(11-20)-oriented beryllium surface (space group P63/mmc), surface relaxed with 1×1 periodicity, 15.8 Å slab terminated at a 1.13 Å interplanar gap, Be lying 2.17 Å inward of the highest surface atom by r²SCAN → outward displacement from the ideal bulk position 0.01 angstrom, in-plane displacement from the bulk position 0.00 angstrom, d_min(Be-Be) 2.166 angstrom
elementary step C2H5* + * → CH3* + CH2* on Mo(321) by rev-vdW-DF2 (remark: this method missed its lab check) → E_a from the adsorbed reactant 1.37 eV
amorphous InGaZnO4 cooled from the melt at 3 K/ps, In atom (neighbours O at 2.09, 2.14, 2.16, 2.21, 2.22 and 2.22 Å; nearest metal Ga at 3.00 Å), defect-free quenched configuration #8 by r²SCAN (remark: not checked against measurements; a learned potential made the glass) → initial-state contribution to the In 1s binding energy shift from the average over In atoms in the defect-free film -0.40 eV
P42/nmc tetragonal Hf0.5Zr0.5O2, Mg on 3.12% of cation sites, compensating O vacancies on 1.56% of O sites, lattice-matched to the polar phase's (111) plane under +2% biaxial strain, own minimum-energy orientation, cation disorder from a single Zr16Hf15MgO63 SQS by HSE06 on r²SCAN+rVV10 geometries (remark: not checked against measurements; the tetragonal cell is distorted, and is tetragonal only on average) → calculated E_g (counting any defect levels) 5.67 eV
columbium (space group Im-3m), free-standing 1.15 nm thick (111) film, 12 monolayers by r²SCAN (remark: magnetic here, unlike the bulk, perhaps spuriously) → optimized spacing between layers 1 and 2, counted from the top surface 0.666 angstrom, optimized spacing between layers 2 and 3, counted from the top surface 0.822 angstrom, optimized spacing between layers 3 and 4, counted from the top surface 1.106 angstrom
two-atom system of uncharged S and Re in free space, lowest state found, E(AB) − E(A) − E(B) by scalar-relativistic MP2 (remark: not checked against measurements) → interaction energy at a separation of 0.9 Å 200.8 eV
Si2N2O (space group Cmc21), O on N's site next to a vacancy of Si, charge -2, spin 1/2, about C1 symmetry, nucleus: O with 2 Si at 1.62 Å, part of the defect, 3.04 Å from the atom with the most spin by r²SCAN on HSE06 geometries (remark: in a test radical the isotropic part was over 25% off the all-electron value) → isotropic hyperfine parameter a for ¹⁷O 2.08 MHz, anisotropic ¹⁷O hyperfine coupling constant b (A∥ = a + 2b) -0.20 MHz
amorphous SiO2 with 4.1×10¹⁴ OH/cm², bis(2,4-dimethylpentadienyl)ruthenium adsorbed on a full inhibitor layer of bis(dimethylamino)dimethylsilane (bound by SiMe2(NMe2)2 + H* → SiC4H12N* + C2H7N; 2.1 per nm²), less one molecule per cell,, at a gas pressure of 10 Pa, in a 1.45 nm² simulation cell by transition-state theory on rev-vdW-DF2//r²SCAN+rVV10 (remark: not checked against measurements; one patch of a glass that a learned potential made; the reference layer relaxed to a lower form; the slab has a lower form; with estimated vibrations) → log₁₀ of the equilibrium fractional surface coverage of the undissociated molecule at 250 °C, reactions excluded -9.1